Calculated properties

[HSE06] Fr2PIBr4 [I4mm]: formation energy from the elements = -1.11 eV/atom
[PET-OMAD-S (machine-learned potential)] Ga2Zn [C2/m]: formation energy from the elements = 0.03 eV/atom
[r2SCAN-L] ZnLuMg [P-62m]: formation energy from the elements = -0.26 eV/atom
[LDA] AgMoHf2 [P4/mmm]: formation energy from the elements = -0.15 eV/atom
[WC] BaHgSn [P-6m2]: formation energy from the elements = -0.79 eV/atom
[r2SCAN+D3(BJ)] RhAg2O2F [P-3m1]: formation energy from the elements = -0.78 eV/atom
[HSE06] HgCu2SiSe3S [Cm]: formation energy from the elements = -0.45 eV/atom
[MACE-MPA-0 (machine-learned potential)] Sb3AlN3P [P3m1] (remark: doubtful: it relaxed to a cell whose proportions differ from the given one's by over 8%): formation energy from the elements = 0.10 eV/atom
[rVV10] Hf2ZrTe4SSe [Cm]: formation energy from the elements = -1.01 eV/atom
[HSE06] GaZr3Hf2 [P4/mmm] (remark: doubtful: it includes the strain energy of another functional's geometry): formation energy from the elements = -0.15 eV/atom
[PET-OMat-S (machine-learned potential)] PtFe2 [Fd-3m]: formation energy from the elements = -0.08 eV/atom
[mBEEF] ZrYB4 [P6/mmm]: formation energy from the elements = -0.81 eV/atom
[r2SCAN] ordered Rb0.25K0.5Na0.25Br [P2/m]: formation energy from the elements = -2.00 eV/atom
[r2SCAN] AuSr2 [Pnnm]: formation energy from the elements = -0.59 eV/atom
[HSE06] Al3Pt2Lu [P6/mmm]: formation energy from the elements = -1.11 eV/atom
[HSE06] CuRu3V2 [P4/mmm]: formation energy from the elements = -0.33 eV/atom
[WC] Pt3Sb [P63/mmc] (remark: doubtful: it includes the strain energy of another functional's geometry): formation energy from the elements = -0.09 eV/atom
[HSE06] TiHfO [P3m1]: formation energy from the elements = -1.77 eV/atom
[r2SCAN] Cd2NH [R-3m]: formation energy from the elements = 0.53 eV/atom
[r2SCAN] ordered Mg0.5Cd0.25Zn0.25O [P-42m]: formation energy from the elements = -2.10 eV/atom
[PET-OMAD-S (machine-learned potential)] Cd2Mg4S5Se [R3m]: formation energy from the elements = -1.13 eV/atom
[HSE06] Sc4AsN3 [Pm-3m] (remark: doubtful: it includes the strain energy of another functional's geometry): formation energy from the elements = -1.47 eV/atom
[HSE06] CuYP2 [I-4m2]: formation energy from the elements = -0.90 eV/atom
[SevenNet-0 (machine-learned potential)] CuPt2B [P-3m1] (remark: doubtful: it relaxed to a cell whose proportions differ from the given one's by over 8%): formation energy from the elements = -0.15 eV/atom
[SevenNet-l3i5 (machine-learned potential)] PtNiRh10 [I4/mmm]: formation energy from the elements = -0.02 eV/atom
[TM] MoMgBr6 [R-3]: formation energy from the elements = -1.04 eV/atom
[MACE-MPA-0 (machine-learned potential)] ZrSeH2 [R3m]: formation energy from the elements = -0.81 eV/atom
[PET-OMat-S (machine-learned potential)] PtTa [Cmcm]: formation energy from the elements = -0.59 eV/atom
[PET-OMAD-S (machine-learned potential)] AlCu2BS4 [I-4]: formation energy from the elements = -0.62 eV/atom
[PBEsol] FeTiNb [Imma]: formation energy from the elements = -0.17 eV/atom
[PET-OMat-S (machine-learned potential)] CdSiN2 [I-4m2]: formation energy from the elements = 0.45 eV/atom
[HSE06] TaVO5 [C2/c]: formation energy from the elements = -2.68 eV/atom